According to r²SCAN+rVV10, a Se atom (bonded to 2 H, and to 2 Mo of the surface) of intact adsorbed H2Se on adsorbate-free Mo (110) facet (coverage 0.89 × 10¹⁴ cm⁻²) (remark: at best metastable, as a reacted form is lower) has a bond length Se-H of 1.50 Å, a bond length Se-Mo (to the surface) of 2.59 Å and a height above the adsorbate-free surface's top heavy atom of 2.2 Å.
According to r²SCAN+rVV10, a Se atom (in HSe; bonded to H, and to 2 Hf of the surface) of reacted H2Se (split into HSe (on Hf) and H (on O)) on pristine monoclinic HfO2(-111) (coverage 0.76 × 10¹⁴ cm⁻²) (remark: other products may be lower) has a bond length Se-H of 1.47 Å, a shortest bond length Se-Hf (to the surface) of 2.79 Å, a longest bond length Se-Hf (to the surface) of 2.90 Å and a height above the adsorbate-free surface's top heavy atom of 1.1 Å.